Computed values

HSE gives a vacancy of Hf next to a vacancy of O in HfO2 (space group Pca21) (charge -1, spin 1/2, on the O site with 3 Hf at a mean 2.10 Å, about C1 symmetry, nucleus: O with 3 Hf at 2.08 to 2.71 Å and 1 O at 2.22 Å, with the most spin) (remark: this charge is never the stable one; the electron may be partly the host's own) a principal ¹⁷O hyperfine value (smallest in size) of 64.1 MHz, a principal ¹⁷O hyperfine value (middle in size) of 65.9 MHz, a principal ¹⁷O hyperfine value (largest in size) of -262 MHz and a core-polarization part of the isotropic ¹⁷O hyperfine coupling of 93.8 MHz. optB88-vdW//rev-vdW-DF2 predicts that the reaction Al(acac)* → Al* + acac* on Ni(111) (acac: acetylacetonate) (remark: this method puts whole depositions too far uphill) has a reaction energy (each species adsorbed separately) of 1.62 eV. DD-r2SCAN predicts that an As antisite on the Al site in zinc-blende aluminium arsenide (ground-state structure at each charge state q) (remark: not checked against measurements) has a relaxation volume (charge +1, Fermi level at the valence band top) of 5.4 Å³, a relaxation volume (charge +1, Fermi level at the conduction band bottom) of 2.5 Å³, a slope of the formation energy with tensile biaxial strain in the (001) plane (charge +1, Fermi level at the valence band top) of -28 meV/% and a slope of the formation energy with tensile strain under uniaxial stress along [110] (charge +1, Fermi level at the valence band top) of -14 meV/%. r²SCAN predicts that a free-standing 2.34 nm thick (001) film of TiSi2 (space group Fddd) (with a the shortest axis and c the longest, 11 atomic layers, 300 K, current along [1-10]) (remark: not checked against measurements) has a ballistic conductance per width of 12.7 G₀/nm, a ballistic conductance per cross-sectional area of 0.419 ×10¹⁵ S/m², a ratio to the bulk's ballistic conductance per area of 0.674 and a ratio to the bulk's conductivity (at the same constant relaxation time) of 0.454. r2SCAN+rVV10 gives H2 adsorbed on Ru(0001), with a quarter layer of O in hcp hollows (2×2) (1.01 nm² cell) (remark: not checked against measurements) a molecular adsorption energy (negative if bound) of -0.70 eV. r²SCAN gives Ti at the Σ5 (310)[001] symmetric tilt grain boundary in bcc Mo (substituting for Mo, 3.19 solute atoms per nm²) (remark: the solute's site lies off the boundary plane) a shortest Ti-Mo distance of 2.64 Å, a Bader charge of the Ti solute of 1.18 e and an expansion normal to the boundary, relative to the clean one of -0.01 Å. PBE0-D3(BJ)//ωB97X-D3(BJ) predicts that gaseous Ti(NCO)4 (name: tetrakis(isocyanato)titanium) (remark: not checked against measurements) has a vertical ionization energy of 10.57 eV, an adiabatic ionization energy of 10.46 eV, a vertical electron affinity of 2.28 eV, an adiabatic electron affinity of 2.86 eV and an anion vertical detachment energy of 3.57 eV. PBEsol on r2SCAN+rVV10 geometries gives the 6-cation-layer rutile (P42/mnm) SnO2(101) slab in vacuum (HCl coverage of 1 per 27 Å² on each side) (remark: not checked against measurements; sensitive to the arrangement of H) a magnitude of the difference between its faces' vacuum levels of 0.00 eV. detailed balance with unit sticking on optB88-vdW//rev-vdW-DF2 gives Ru(Me-amd)2(CO)2 adsorbed on Ru/Si-terminated CsCl-type RuSi(110) (Me-amd: N,N'-dimethylacetamidinate) (remark: the same calculation in rev-vdW-DF2 missed its lab check on binding energies) a log10 of the desorption rate constant in s⁻¹ (200 °C) of 8.1, a log10 of the desorption rate constant in s⁻¹ (300 °C) of 10.1 and a log10 of the desorption rate constant in s⁻¹ (400 °C) of 11.5. transition-state theory on rev-vdW-DF2//r2SCAN+rVV10 gives the reaction GeCl4(g) → GeCl3* + Cl* (dissociative adsorption; GeCl3 goes to the Si atom and Cl to the Ge atom) at neighbouring atoms of two dimers in one row (bare Si and bare Ge) on H-terminated Si(001)-(2×1) except at the reaction site (surface supercell of 2.36 nm²) (remark: r2SCAN+rVV10 missed its lab check on barriers; a lower path may exist) a log10 of the rate of crossing the barrier in s⁻¹ (from the gas at 1 Torr, per free site, 400 °C) of 3.6, a log10 of the rate of crossing the barrier in s⁻¹ (from the gas at 1 Torr, per free site, 600 °C) of 3.2, a log10 of the rate of crossing the barrier in s⁻¹ (from the gas at 1 Torr, per free site, 800 °C) of 3.1, a log10 of the rate of crossing the barrier in s⁻¹ (from the gas at 1 Torr, per free site, 1000 °C) of 3.0, a log10 of the rate constant of crossing the barrier in s⁻¹ (from the adsorbed state, 400 °C) of 11.7 and a log10 of the rate constant of crossing the barrier in s⁻¹ (from the adsorbed state, 600 °C) of 11.9. r2SCAN on PBEsol geometries predicts that anti-site disordering in cubic osmium monosilicide (space group Pm-3m) (S_LRO = 0.75, versus 1 for the ordered crystal and 0 for random site occupancy) (remark: run without spin, though such a defect may be magnetic; the lattice partly rebuilt itself on relaxing) has a density of states at the Fermi level of 0.23 states/(eV atom) and an energy above the perfect crystal of 0.230 eV/atom. r²SCAN predicts that an In atom (bonded to 6 O; 3.82 Å from the defect) at interstitial H (charge -1; as H on metal; nearest metals In at 1.8 Å, In at 1.9 Å, In at 2.6 Å, Zn at 3.2 Å and In at 3.6 Å) in InGaZnO4 (amorphous, quench rate = 270 K/ps) (remark: not checked against measurements; a learned potential made the glass; usually not the lowest form at this charge; without the cell's charged background, about 0.2 eV higher per unit of positive charge; with the core hole its sign may differ) has an initial-state In 1s binding-energy shift (relative to its element's mean in the defect-free film) of 0.07 eV and an initial-state In 1s binding-energy shift (relative to the same atom without the defect) of -0.08 eV. GGA-PBEsol predicts that Mg replacing Ga in zinc-blende gallium(III) antimonide (space group F-43m) (net charge -1 e) has a distance from Mg to Sb (the 4 nearest Sb) of 2.73 Å. PW6B95-D3(BJ)//ωB97X-D3(BJ) gives the gas-phase abstraction Ru(Me-amd)2(CO)2 + H → Ru(CH3NC(CH3)NCH2)(Me-amd)(CO)2 + H2 (Me-amd: N,N'-dimethylacetamidinate) (remark: the same calculation in ωB97M-V missed its lab check on activation energies) an activation enthalpy at 298 K (from separated reactants, doublet path) of -5.9 kJ/mol. r2SCAN+rVV10 gives bare Cu(111) following chlorine adsorption, 13.7 × 10¹⁴ cm⁻² Cl added (cell area 0.66 nm²) (remark: a rebuilt layer, which a real surface needn't reach) a mean Bader charge before the modification (lifted surface Cu bonded to 4 Cl of the added atoms) of -0.03 e, a mean Bader charge after the modification (lifted surface Cu bonded to 4 Cl of the added atoms) of 0.76 e, a mean length of the intact back bonds to Cu before the modification (lifted surface Cu bonded to 4 Cl of the added atoms) of 2.518 Å and a mean length of the intact back bonds to Cu after the modification (lifted surface Cu bonded to 4 Cl of the added atoms) of 2.685 Å. ωB97M-V//PBE0-D3(BJ) predicts that the gas-phase reaction GaEt3(NMe3) → GaEt3 + NMe3 (remark: this method missed its lab check) has a bond dissociation enthalpy at 298 K of 84.8 kJ/mol, a Gibbs energy of reaction at 298 K and 1 bar of 34 kJ/mol, a Gibbs energy of reaction at 500 K and 1 bar of -1 kJ/mol and a Gibbs energy of reaction at 700 K and 1 bar of -34 kJ/mol.